Ag2Ba3CaIr2N2 in Fmmm by rev-vdW-DF2 (remark: doubtful: it includes the strain energy of another functional's geometry) → energy of mixing from Ba2IrAgN and Ca2IrAgN in the P4/mmm structure 42.36 meV/atom